Calculated properties

Pt2Te in #194, +4.5% uniaxial strain along [1-100] by r2SCAN+SOC → density of states within about 0.2 eV of the Fermi level 0.507 states/eV per atom
D022 VPt3 in #139, +3% biaxial strain in the (100) plane by DFT-r2SCAN → density of states within about 0.2 eV of the Fermi level 0.766 states/eV per atom, mean Fermi velocity 3.983 10⁵ m/s, spin polarisation near the Fermi level 42.52 %, largest spin moment on one atom 1.347 μB, energy relative to the unstrained cell 25.23 meV/atom, mean in-plane stress, positive in tension 8.472 GPa [experiment: unstrained VPt3 (phase not stated): ordered moment 1 μB (for V, 1.7 K, atomically ordered)]
Hf4W in #87 by DFT-HSE06 → volume 21.4 Å³/atom
K2TlVSe4 in #121, +1% uniaxial strain along [001] by DD-PBE0 → calculated smallest direct gap 2.451 eV